DFT results

crystal & system & functional & remark & quadrupole coupling C_Q of ¹⁷O [MHz] & field-gradient asymmetry η \\
\hline
amorphous InGaZnO₄ (a-InGaZnO₄) & O atom (bonded to 2 In and 1 Ga; 3.38 Å from the defect) at interstitial H (charge -1; as H on metal; nearest metals In at 1.9 Å, In at 1.9 Å, Ga at 2.8 Å, Ga at 2.8 Å and Zn at 3.2 Å) & DFT (r2SCAN) & such values missed their lab check; a learned potential made the glass; usually not the lowest form at this charge; includes a lasting rearrangement of the glass & 4.22 & 0.21 \\